According to AMSET without the carriers' screening of phonons (r2SCAN's bands fitted to HSE06's, with spin-orbit coupling), MgZn3O4 (#8) has a polar optical phonon (POP) fraction of intrinsic hole scattering at 900 K of 90 %, an AMSET peak σS² along the most favorable axis divided by σS² along the least favorable axis at equal p-type doping and 900 K of 2.1, a (S²σ)_max for hole doping along the highest-PF axis (AMSET, T = 900 K) of 8.8 μW/(cm K²), a σ (p = 10¹⁹ cm⁻³, 900 K, AMSET) of 2 S/cm and an AMSET-calculated mobility at 900 K for a hole concentration of 10¹⁹ cm⁻³ of 1 cm² V⁻¹ s⁻¹.

According to AMSET without the carriers' screening of phonons (r2SCAN's bands fitted to HSE06's, with spin-orbit coupling), MgBe2Te3 (#9) has a polar optical phonon (POP) fraction of intrinsic hole scattering at 900 K of 92 %, an AMSET peak σS² along the most favorable axis divided by σS² along the least favorable axis at equal p-type doping and 900 K of 1.1, a (S²σ)_max for hole doping along the highest-PF axis (AMSET, T = 900 K) of 16.4 μW/(cm K²), a σ (p = 10¹⁹ cm⁻³, 900 K, AMSET) of 28 S/cm and an AMSET-calculated mobility at 900 K for a hole concentration of 10¹⁹ cm⁻³ of 17 cm² V⁻¹ s⁻¹.

According to AMSET without the carriers' screening of phonons (r2SCAN's bands fitted to HSE06's, with spin-orbit coupling), MgBeGe2P4 (#82) has a polar optical phonon (POP) fraction of intrinsic hole scattering at 900 K of 84 %, an AMSET peak σS² along the most favorable axis divided by σS² along the least favorable axis at equal p-type doping and 900 K of 1.1, a (S²σ)_max for hole doping along the highest-PF axis (AMSET, T = 900 K) of 54.7 μW/(cm K²), a σ (p = 10¹⁹ cm⁻³, 900 K, AMSET) of 44 S/cm and an AMSET-calculated mobility at 900 K for a hole concentration of 10¹⁹ cm⁻³ of 27 cm² V⁻¹ s⁻¹.